Calculated properties

Task: estimate the PBEsol result for PtSiCSn [Pmm2].
Answer: average DOS within approximately ±0.2 eV of the Fermi level 0.323 states/eV per atom